DFT results

HSE06 ΔSCF on r2SCAN+rVV10 geometries gives a surface Ge atom (bonded to 3 Ge, and to Cl of the adsorbate; 1.7 Å below the adsorbate-free surface's top heavy atom) beside reacted HCl (split into Cl (on Ge) and H2O (with OH from the slab, with no bond to the surface)) on germanium (100) surface (2×1) whose dimers each carry one hydrogen atom and one OH group, with all the groups on the same side of the row (surface concentration Γ = 0.78 nm⁻²) (remark: a 3p hole stands in for the 3d one; other products may be lower) a Ge 3d5/2 core-level binding energy (CLBE, from the surface's pre-adsorption vacuum level, aligned to one measured peak) of 34.63 eV and a Ge 3d5/2 CLS relative to the substrate component of 0.67 eV.
PBEsol ΔSCF on r2SCAN+rVV10 geometries predicts that a surface Ge atom (bonded to O, 2 Si and Ge; 3.0 Å below the adsorbate-free surface's top heavy atom) beside intact adsorbed RuO4 on OH/H-terminated Si$_{0.5}$Ge$_{0.5}$(100) (OH on Si and H on Ge of each dimer, alternating sides along the row) (surface concentration Γ = 0.82 nm⁻²) (remark: its lab check passed, but had no case like this; one random arrangement of the alloy; a 3p hole stands in for the 3d one; at best metastable, as a reacted form is lower; a bond of the surface opens) has a Ge 3d5/2 core-level binding energy (CLBE, from the surface's pre-adsorption vacuum level, aligned to one measured peak) of 34.22 eV and a Ge 3d5/2 CLS relative to the substrate component of 0.85 eV.